DFT results

CuAu-ordered GaAlAs2, substitutional In impurity at the Al site, ordered alloy; r²SCAN with HSE06 band edges; only stable charge state 0.00 e
amorphous In-Ga oxide (In:Ga = 1:5), H atom (neighbours Ga at 1.65 Å (which has 4 O), In at 2.04 Å (5 O); nearest O at 2.53 and 2.54 Å) at an O vacancy holding one H (charge 0; as H on metal; the missing O was bonded to 1 In and 3 Ga; nearest metals Ga at 1.9 Å, Ga at 2.1 Å, In at 2.3 Å, Ga at 2.3 Å and In at 3.5 Å); LAK on r²SCAN geometries (remark: not checked against measurements; a learned potential made the glass; it may ionize in a larger cell; this form is never the stable one in HSE06); isotropic hyperfine constant A_iso of ¹H 53.2 MHz; principal value of A(¹H) with the smallest magnitude 50.0 MHz; ¹H hyperfine coupling tensor principal component (intermediate in magnitude) 51.4 MHz; largest-magnitude principal value of the ¹H hyperfine tensor 58.3 MHz
gaseous Cu(NH2)(acac), name: (acetylacetonato)(amido)copper; r²SCAN-D4//ωB97X-D3(BJ) (remark: not checked against measurements); first vertical ionization energy 7.68 eV
CH3NH(a) → CH2NH(a) + H(a) on the Al-terminated (001) face of θ-CuAl2; optB88-vdW//rev-vdW-DF2 (remark: not checked against measurements); energy of reaction with all species adsorbed separately -0.05 eV
a-InGaZnO4 model prepared by cooling at 3 K/ps, O atom (bonded to 3 In and 1 Ga; 3.09 Å from the defect) at an O vacancy (charge +2; the missing O was bonded to 1 In and 2 Ga; nearest metals Ga at 2.4 Å, Zn at 2.7 Å, Ga at 2.7 Å, In at 2.8 Å and Zn at 2.8 Å); r²SCAN (remark: such values missed their lab check; a learned potential made the glass); ¹⁷O quadrupole coupling constant (C_Q) -3.61 MHz; asymmetry η_Q of the quadrupole coupling tensor 0.86
hafnium zirconate (HfZrO4) (space group Pc, monoclinic), H interstitial paired with a substitutional Si impurity at the Hf site, polar orthorhombic phase, Hf and Zr in alternate (001) planes, charge +1, atom: Si with 6 O at 1.77 to 1.88 Å, part of the defect; r²SCAN; ground-state Bader charge of Si 3.20 e
Ta-doped 2H-WS2 (P63/mmc) with 2% of W sites substituted (3.7×10²⁰ cm⁻³), non-SOC calculation, bulk layered phase, ordered array of charge-neutral dopants, undoped lattice constants from r2SCAN+rVV10; LAK on r²SCAN+rVV10 geometries (remark: the same calculation in HSE06 missed its lab check); c-axis optical mass m*_opt (undoped host, rigid bands, same hole concentration) 0.753 m0; conductivity effective mass perpendicular to c for the undoped host with rigid bands at the same hole concentration 0.665 m0
monoclinic zirconium(IV) oxide (space group P21/c, monoclinic), H interstitial paired with a substitutional La impurity at the Zr site, charge 0, C1 symmetry, local vibrational mode: the highest of 2, mainly a stretch of O-H; r²SCAN (remark: the structure may be metastable in r2SCAN; rough, as the stretch pulls hard on its neighbours); harmonic vibrational wavenumber 3391 cm⁻¹; wavenumber ν̃ in the harmonic approximation for ²H on the defect's H site 2466 cm⁻¹; harmonic vibrational frequency with ¹⁸O substituted for ¹⁶O at an O site 0.98 Å from the defect H atom 3380 cm⁻¹
amorphous SiO2 with 4.1 OH per nm², Ta atom (in Cl3Ta; bonded to 3 Cl, and to 2 O of the surface) of the adsorbed product of the step O-H* + O-TaCl4* → (O)2TaCl3* + HCl (earlier: TaCl5 binds at O-H and loses Cl as HCl), coverage 0.69 per nm²; PBEsol ΔSCF on r²SCAN+rVV10 geometries (remark: not checked against measurements; one small patch, and a learned potential made the glass; the surface is metastable, as it has a lower form; the product may have lower forms; less sure for a transition metal in a compound); Ta 4f7/2 CLS relative to Ta coordinated to 5 Cl in an isolated TaCl5 molecule -0.65 eV
the gas-phase dissociation NbF3Cl2 → NbF2Cl2 + F; B2GP-PLYP-D3(BJ)//ωB97X-D3(BJ) (remark: not checked against measurements); 0 K bond dissociation energy 4.90 eV
fluorinated wz-ZnO(10-10) (11.9 F/nm²) with adsorbed SiH3(NiPr2), adsorbed without dissociation, 0.75/nm²; r²SCAN+rVV10 (remark: the surface is metastable, as it has a lower form; a bond of the surface opens); substrate deformation energy E_def,sub 0.95 eV; adsorbate strain energy (distortion/interaction analysis) 0.35 eV; interaction energy of the strained adsorbate and surface in the distortion/interaction analysis -2.66 eV; ΔE_c,nl on adsorption (nonlocal dispersion term) -0.46 eV
the gas-phase reaction Hdmap → CH3NCH2CH(CH3)OH + CH3, Hdmap: 1-dimethylamino-2-propanol; rev-vdW-DF2//PBE0-D3(BJ) (remark: not checked against measurements); ΔH_298K of reaction 319.7 kJ mol⁻¹
vapor-phase ligand metathesis of SiF4 with Zn(C2H5)2 giving SiF3CH2CH3 and Zn(C2H5)F; ωB97X-D3(BJ); distance between the newly bonded Si and C atoms in the first product 1.83 angstrom; first-product Mayer bond order for the newly created Si–C bond 1.13; Hirshfeld charge q(Si) in the first product 0.58 e; length of the newly formed Zn–F bond in the second product 1.76 angstrom; Mayer's bond order for the new zinc-fluorine bond in the second-listed product 0.79; Hirshfeld charge of the zinc atom in the second product 0.56 e
Mg2Cu (space group Fddd, orthorhombic), lattice parameters ordered a < b < c; r²SCAN (remark: not checked against measurements); (ħω_p,a)² 39.6 eV²; ħ²ω_p² (Drude, E ∥ b) 31.8 eV²; (ħω_p,c)² 27.2 eV²
SnF4(001) facet, reaction Sn* + F* + Al(CH3)3(g) → Sn(CH3)* + AlF(CH3)2(g) at a top Sn atom (originally bonded to 6 F), 1.65 nm^2 surface supercell; r²SCAN+rVV10 (remark: not checked against measurements); reaction energy of the ligand's uptake -2.00 eV
wurtzite gallium mononitride, substitutional As impurity at the Ga site, net spin moment: 0 μB for charge +2, 1 μB for charge +1; HSE06 (remark: one charge is never the lowest (negative U); such energies were too low in their lab check); vertical excitation energy from the defect level to the CBM, initial charge state +1 1.65 eV; vertical photoluminescence energy for hole capture at charge +1 1.56 eV
Rh (space group Fm-3m), Mn on Rh's site next to a vacancy of Rh, in the lowest form on its migration path; PBEsol; on-site magnetic moment of the solute 2.8 μ_B; defect-induced magnetic moment change ΔM 2.1 μ_B
moly disilicide (MoSi2) (space group I4/mmm, tetragonal), C11b structure, (110)[1-11] shear at a constant hydrostatic pressure of 4 GPa, other stress components relaxed, stress and strain relative to the hydrostatic state; r²SCAN; enthalpy change on shearing to 21% strain at constant pressure 317.8 meV/atom; enthalpy change on shearing to 24.5% strain at constant pressure 409.7 meV/atom; enthalpy change on shearing to 28% strain at constant pressure 502.4 meV/atom; enthalpy change on shearing to 31.5% strain at constant pressure 590.7 meV/atom
the Σ3 (112)[1-10] symmetric tilt grain boundary (coherent twin) in bcc W; r²SCAN + Landauer transport (remark: this method missed its lab check; may not be converged); RA product 0.989 fΩ m²; average reflection probability R 45.3 %; Landauer G/A 0.4580 ×10¹⁵ S/m²
an isolated pair of neutral As and Rh atoms, lowest electronic state found, positive if the Rh end is positive; scalar-relativistic r²SCAN; dipole moment at a separation of 0.3 Å -2.42 D; dipole moment at a separation of 0.35 Å -1.51 D; dipole moment at a separation of 0.4 Å -0.28 D; dipole moment at a separation of 0.45 Å 2.47 D; dipole moment at a separation of 0.5 Å -2.21 D; dipole moment at a separation of 0.6 Å -2.17 D
amorphous Si3N4 with 4.3 NH2 and 4.3 NH per nm², C atom (in C6MoO6; bonded to O and Mo, and to N of the surface) of reacted Mo(CO)6 (turned into C6H2MoNO6 (with NH2 from the slab, on Si)), coverage 0.86 per nm²; r²SCAN ΔSCF on r²SCAN+rVV10 geometries (remark: not checked against measurements; one small patch, and a learned potential made the glass; the surface is metastable, as it has a lower form; other products may be lower); initial-state part of the C 1s shift (relative to C bonded to O and Mo in gaseous hexacarbonylmolybdenum) -1.02 eV
gaseous OsOF4, name: tetrafluorooxoosmium; ωB97M-V//ωB97X-D3(BJ); triplet energy relative to the singlet (without ZPE) 0.53 eV
diamond cubic elemental silicon (space group Fd-3m, cubic), O interstitial paired with Se at a substitutional site, net spin moment: 0 μB for charge +2, 1 μB for charge +1; HSE06 (remark: such barriers missed their lab check, and real ones can be far lower); ΔE_b for e⁻ capture (Marcus), initial charge state +2 1.43 eV; ΔE_b for hole capture, q = +1 (classical, from potential energy curves along the configuration coordinate) 1.87 eV; ΔE_b for h⁺ capture (Marcus), initial charge state +1 1.71 eV
aqueous reaction Si(OH)3(C≡CH) + HF → C2H2 + SiF(OH)3, 1 M undissociated species in pure water, implicit solvent only; LC-ωPBE-D3(BJ)/SMD//B3LYP-D4 (remark: checked against only a few measurements; the continuum hydrates HF too weakly); free-energy change ΔG from reactants to products at 25 °C -99.8 kJ mol⁻¹